Computed values

According to PET-OMat-S (machine-learned potential), the lanthanum yttrium oxide LaY3O6 (Cm, monoclinic) has an energy of mixing from La2O3 and Y2O3 in the P-3m1 structure of 15.38 meV/atom.